film of FePd(001) [P4/mmm] on Ga₂AsP(001) [P4̄m2] [zincblende (100)]
functional: r2SCAN+rVV10
shortest distance across: 2.53 Å
interface dipole: -0.263 eV

film of AuSn(0001) [P6₃/mmc] on SrTiO₃(110) [Pm3̄m]
functional: r2SCAN+rVV10
shortest distance across: 2.09 Å
interface dipole: 0.280 eV

film of Al(111) [Fm3̄m] on HfZrO₄(102̄) [P2₁] [ferroelectric hafnia (210)]
functional: r2SCAN+rVV10
shortest distance across: 1.84 Å
interface dipole: 0.865 eV

I4/mmm HfH2(101) on Cmcm Ca3VN3(010)
functional: r2SCAN+rVV10
shortest distance across: 2.18 Å
interface dipole: 2.41 eV